Simulation summary

| compound | space group | system | functional | S (600 K, doping 1e+18 cm⁻³) [μV K⁻¹] | S (600 K, doping 1e+19 cm⁻³) [μV K⁻¹] | S (600 K, doping 1e+20 cm⁻³) [μV K⁻¹] | S (600 K, doping 1e+21 cm⁻³) [μV K⁻¹] |
|---|---|---|---|---|---|---|---|
| IrSiTe | P21/c, no. 14 | mobile electrons | HSE06 + spin-orbit coupling | -733 | -535 | -339 | -157 |
| Sr3In2O6 | I4/mmm | holes | HSE06 + spin-orbit coupling | 631 | 433 | 238 | 71 |